Computed values

r2SCAN-D4//PBE0-D3(BJ) predicts that the gas-phase reaction AlH2(NMe2) → AlH3 + MeN=CH2 (remark: not checked against measurements) has a heat of reaction at 298 K (ΔH, negative if exothermic) of 198.3 kJ mol⁻¹.

HSE06 gives As on the N site (AsN) in beta-silicon nitride (P63/m, No. 176) (charge +1, spin 1/2, on the N site with 3 Si at a mean 1.73 Å, about C3h symmetry, nucleus: As with 3 Si at 2.18 Å, part of the defect and with the most spin) (remark: this charge is never the stable one; the isotropic part lacks core polarization; in a test radical the isotropic part was over 25% off the all-electron value) a ⁷⁵As isotropic hyperfine coupling constant a_iso of 146 MHz and a ⁷⁵As dipolar hyperfine coupling A_dip (A∥ = A_iso + 2A_dip) of 256 MHz.

rev-vdW-DF2 gives the reaction Mo(CH2CHCH2)Cp(CO)2* → Mo(CH2CHCH2)(CO)2* + (Cp)* on Mo(110) precovered with 11.4 H per nm² (1.75 nm² of surface per periodic cell) (remark: this method missed its lab check on clean surfaces' barriers; a lower path may have been missed; only an estimate, as no saddle converged; DFT didn't follow the whole path) a transition-state energy relative to the gas-phase reactant of 0.17 eV.

rev-vdW-DF2 gives OH on θ-TaN(0001) capped by one full layer of NH standing in for the next N layer (coverage 1.12 per nm², reacted: OH2 (with H from the surface, unbound)) (remark: not checked against measurements; an idealized termination; other products may be lower) a reactive adsorption energy from the gas (negative if exothermic) of -2.61 eV.

RPBE predicts that a 6-atom Rh cluster on the bare ZrN(100) surface (unreacted adsorbed state) (remark: the same calculation in r2SCAN+rVV10 missed its lab check; the program warned about an electronic state) has an energy of the heaped or upright form less the flat-lying form of -0.66 eV.

transition-state theory on PBE0-D3(BJ) gives the gas-phase reaction Si(OH)(OtBu)3 + HF → SiF(OH)(OtBu)2 + tBuOH (remark: not checked against measurements; the barrier from the reactants' complex may be much higher) a log10 of the pseudo-first-order rate constant in s⁻¹ at 100 Pa of co-reactant and 200 °C of -4.3, a log10 of the pseudo-first-order rate constant in s⁻¹ at 100 Pa of co-reactant and 300 °C of -3.3 and a log10 of the pseudo-first-order rate constant in s⁻¹ at 100 Pa of co-reactant and 400 °C of -2.5.

rev-vdW-DF2 on r2SCAN+rVV10 geometries predicts that one Pt adatom on free-standing monolayer 1H-MoS2 with two S vacancies, one per face at the closest possible separation, under 6% biaxial tensile strain (remark: not checked against measurements) has a permeation barrier across the sheet, referenced to the landing site of 0.00 eV and an activation energy for penetration of the sheet from its lowest-energy site of 0.05 eV.

HSE06 on r2SCAN geometries predicts that an O atom (bonded to 3 In and 1 Zn; 3.50 Å from the defect) at an O vacancy (charge 0; the missing O was bonded to 1 In and 2 Ga; nearest metals Ga at 1.4 Å, In at 1.9 Å, Ga at 2.0 Å, In at 3.5 Å and In at 3.6 Å) in amorphous In-Ga-Zn-O (In:Ga:Zn = 4:1:1) (remark: such values missed their lab check; a learned potential made the glass) has a ¹⁷O quadrupole coupling C_Q (eQV_zz/h) of 3.03 MHz.

detailed balance with unit sticking on optB88-vdW//rev-vdW-DF2 predicts that Al(CH3CH(CH2)CH3)2(acac) adsorbed on Al/Rh-terminated RhAl(110) (acac: acetylacetonate) (remark: the same calculation in rev-vdW-DF2 missed its lab check on binding energies) has a log10 k_des(200 °C) in s⁻¹ of 1.6, a log10 k_des(300 °C) in s⁻¹ of 5.1 and a log10 k_des(400 °C) in s⁻¹ of 7.6.

HSE06 predicts that Cl_i migration in hexagonal gallium nitride (path: the lowest for long-range travel within one plane, charge -1) (remark: a rival form or path lies close; not checked against measurements) has a migration volume ΔVm = ∂Em/∂P of 4.9 Å3, a dE_m/dε for in-plane biaxial strain, (001) plane (ε > 0 in tension) of -156 meV/%, a (∂Em/∂ε)_min over orientations, uniaxial stress along [100], tension positive of -64 meV/% and a largest (most positive) strain coefficient of the migration energy among orientations, under uniaxial tension along [100] of -31 meV/%.

transition-state theory on ωB97M-V//PBE0-D3(BJ) predicts that the gas-phase reaction Ta(OMe)5 + SiH4 → TaH(OMe)4 + SiH3(OMe) (remark: not checked against measurements; the saddle lies below the separated products) has a log10 of the pseudo-first-order rate constant in s⁻¹ at 100 Pa of co-reactant and 200 °C of -1.8, a log10 of the pseudo-first-order rate constant in s⁻¹ at 100 Pa of co-reactant and 300 °C of -1.2 and a log10 of the pseudo-first-order rate constant in s⁻¹ at 100 Pa of co-reactant and 400 °C of -0.8.

r2SCAN+rVV10 predicts that Hf0.5Zr0.5O2:Cd (Pca2₁, 6.25% cation-site substitution, 3.12% of O sites vacant for charge balance) (stress-free, single Hf15Zr15Cd2O62 special quasirandom structure, collective polarization reversal through the Pbcm intermediate with oxygen crossing the cation planes) has an average anion displacement relative to the cations of 0.685 Å and a path-averaged Z* per anion of -2.00 e.

harmonic transition-state theory on rev-vdW-DF2 predicts that the reaction Al(C2H5)2Br* → Al(C2H5)Br* + C2H5* on Al-terminated γ-TiAl(110) (remark: this method missed its lab check on barriers; no saddle, as the path falls straight to the products) has a 200 °C forward rate constant, log10(k/s⁻¹) of 12.8, a 300 °C forward rate constant, log10(k/s⁻¹) of 12.7, a 400 °C forward rate constant, log10(k/s⁻¹) of 12.7, a lg(k_rev/s⁻¹) at 300 °C, site-normalised, unit coverages of 11.3 and a common logarithm of the reaction probability per molecule striking the surface from the gas at 300 °C of 0.0.

r2SCAN + transition-state theory with a kT/h prefactor predicts that oxygen vacancy (V_O) close to the interface between amorphous HfO2 and amorphous Al2O3 (0.1 Å into the amorphous Al2O3 from interface 1, total charge +1, reaction: H in the O vacancy → the vacancy + H on a nearby anion) (remark: one path at one site in one model; not checked against measurements) has a log10 of the zero-point-energy-corrected forward reaction frequency in Hz (s⁻¹) at 125 °C of -13.6 and a log10 of the zero-point-energy-corrected forward reaction frequency in Hz (s⁻¹) at 400 °C of -2.6.

r2SCAN on r2SCAN+rVV10 geometries predicts that a surface Rh atom (bonded to H and 9 Rh, and to C and Co of the adsorbate; 0.1 Å above the adsorbate-free surface's top heavy atom) beside reacted dicobalt hexacarbonyl tert-butylacetylene (split into C10H10Co2O4 (on Rh) and 2 × CO (on Rh)) on adsorbate-free Rh (111) facet (adsorbed at an areal density of 1.01/nm²) (remark: other products may be lower) has a ground-state q_Bader(Rh) of 0.03 e and a net Bader charge of the core-ionized rhodium atom, core-hole charge included of -0.09 e.

r2SCAN gives the Σ5 (310)[001] symmetric tilt GB in CsCl-type RuAl with Ni on Al sites (with 3.55 solute atoms per square nanometre) a minimum Ni-Al distance of 2.34 Å, a minimum Ni-Ru distance of 2.52 Å, a nearest-neighbour Ni–Ni spacing (minimum) of 2.98 Å, a Bader charge qB of the Ni impurity of -0.42 e and a Δδn (normal expansion, relative to clean GB) of -0.10 Å.